Computed values

Within HSE06 hybrid DFT, Ir_{i} in monoclinic HfO2 (P21/c) (net spin 1 μB at charge 0 and 0 μB at charge -1, in a metastable form at charge 0) (remark: one charge is never the lowest (negative U)) is found to have a mass-weighted displacement ΔQ between the charge states (0/-1) of 2.83 amu^½ Å and a largest displacement of an atom between the charge states (0/-1) of 0.16 Å.